DFT results

With DFT-PBEsol, we obtain for HfTi2C2N (P3m1) a lowest zone-center optical phonon frequency (negative if imaginary) of 143.7 cm-1.

With DFT-PBEsol, we obtain for Ni2AgIn2 (P-3m1, no. 164) a lowest zone-center optical phonon frequency (negative if imaginary) of 60.69 cm-1.

Calculations on CaYSeS (R3m, no. 160) with DFT-PBEsol yield a lowest zone-center optical phonon frequency (negative if imaginary) of 157.6 cm-1.

With PET-OMat-S (machine-learned potential), we obtain for IrCo4Al5 (Cmmm) a lowest zone-center optical phonon frequency (negative if imaginary) of 86.11 cm-1.

With DFT-r2SCAN, we obtain for CrMn2Si (P4/mmm) a lowest zone-center optical phonon frequency (negative if imaginary) of 180.7 cm-1.

Calculations on KMg2Cd2As3 (R-3m, no. 166) with PET-MAD-S 1.6 (machine-learned potential) yield a lowest zone-center optical phonon frequency (negative if imaginary) of 47.43 cm-1.

With PET-OMat-S (machine-learned potential), we obtain for Y2NiAl4Si2 (I4/mmm, no. 139) a lowest zone-center optical phonon frequency (negative if imaginary) of 92.83 cm-1.

Calculations on BaSrIrGa (R3m, no. 160) with DFT-PBEsol yield a lowest zone-center optical phonon frequency (negative if imaginary) of 56.83 cm-1.

With rigid-ion Morse (force field), we obtain for SrSiO3 (Pna21, no. 33) a lowest zone-center optical phonon frequency (negative if imaginary) of 14.14 cm-1.

With DFT-PBEsol, we obtain for CaHf4Zn5 (P4/mmm) a lowest zone-center optical phonon frequency (negative if imaginary) of 44.64 cm-1.

With DFT-PBEsol, we obtain for Fe4Ir (I4/m, no. 87) a lowest zone-center optical phonon frequency (negative if imaginary) of 166.8 cm-1.

With DFT-PBEsol, we obtain for Sr2Zr3O8 (C2/m, no. 12) a lowest zone-center optical phonon frequency (negative if imaginary) of 104.6 cm-1.

Calculations on La2OS2 (Cmc21, no. 36) with SevenNet-l3i5 (machine-learned potential) yield a lowest zone-center optical phonon frequency (negative if imaginary) of 66.90 cm-1.

With DFT-PBEsol, we obtain for Ag2Cr2SnS6 (C2/m, no. 12) a lowest zone-center optical phonon frequency (negative if imaginary) of 14.81 cm-1.

With DFT-PBEsol, we obtain for V3Mo2Ru (P4/mmm, no. 123) a lowest zone-center optical phonon frequency (negative if imaginary) of 100.0 cm-1.

With DFT-PBEsol, we obtain for YRhNiB2C (I-4m2, no. 119) a lowest zone-center optical phonon frequency (negative if imaginary) of 120.4 cm-1.

Calculations on Co3NiSiGe (Pmn21, no. 31) with DFT-PBEsol yield a lowest zone-center optical phonon frequency (negative if imaginary) of 119.1 cm-1.

With DFT-PBEsol, we obtain for CaCu2As2 (P4/nmm) a lowest zone-center optical phonon frequency (negative if imaginary) of 55.51 cm-1.

Calculations on FrNaH2 (P4/nmm, no. 129) with DFT-PBEsol yield a lowest zone-center optical phonon frequency (negative if imaginary) of 30.50 cm-1.

With PET-OMAD-S (machine-learned potential), we obtain for ZrRh8Sb2 (Immm, no. 71) a lowest zone-center optical phonon frequency (negative if imaginary) of 74.91 cm-1.

With DFT-PBEsol, we obtain for Zr3SnN (Cmcm, no. 63) a lowest zone-center optical phonon frequency (negative if imaginary) of 99.94 cm-1.

Calculations on Y2ZrIr3 (P63/mmc, no. 194) with DFT-PBEsol yield a lowest zone-center optical phonon frequency (negative if imaginary) of 53.66 cm-1.

Calculations on ScHfZnIn (P4mm, no. 99) with DFT-PBEsol yield a lowest zone-center optical phonon frequency (negative if imaginary) of 98.48 cm-1.

Calculations on V4Al5 (I4/mmm) with DFT-PBEsol yield a lowest zone-center optical phonon frequency (negative if imaginary) of 167.2 cm-1.

With SevenNet-0 (machine-learned potential), we obtain for Pb4O2SBr2 (C2/m, no. 12) a lowest zone-center optical phonon frequency (negative if imaginary) of 39.14 cm-1.

With DFT-PBEsol, we obtain for Au2InSn (R3m, no. 160) a lowest zone-center optical phonon frequency (negative if imaginary) of 68.18 cm-1.

With DFT-PBEsol, we obtain for Fe2Co5Ge (Pbam) a lowest zone-center optical phonon frequency (negative if imaginary) of 66.46 cm-1.

With SevenNet-l3i5 (machine-learned potential), we obtain for VAu3 (P4/nmm, no. 129) (remark: doubtful: it relaxed to a cell whose proportions differ from the given one's by over 8%) a lowest zone-center optical phonon frequency (negative if imaginary) of 32.39 cm-1.

With PET-OMat-S (machine-learned potential), we obtain for Ti3AsSe3 (P63/m) a lowest zone-center optical phonon frequency (negative if imaginary) of 81.63 cm-1.

Calculations on MgNi6In5 (C2/m, no. 12) with DFT-PBEsol yield a lowest zone-center optical phonon frequency (negative if imaginary) of 45.08 cm-1.

Calculations on Ta3Au2 (I4/mmm) with DFT-PBEsol yield a lowest zone-center optical phonon frequency (negative if imaginary) of 95.46 cm-1.

Calculations on ScTiO (P4/nmm) with DFT-PBEsol yield a lowest zone-center optical phonon frequency (negative if imaginary) of 175.4 cm-1.